low-density amorphous InGaZnO₄ (5.53 g/cm³), Zn atom (bonded to 3 O; to 4 O without the defect; 2.45 Å from the defect) at an O vacancy (charge 0; the missing O was bonded to 2 Ga and 3 Zn; nearest metals Zn at 1.7 Å, Ga at 1.7 Å, Ga at 2.3 Å, Zn at 2.4 Å and Zn at 2.5 Å) | HSE06 on r2SCAN geometries (remark: such values missed their lab check; a learned potential made the glass) | zinc-67 quadrupolar coupling C_Q -51.9 MHz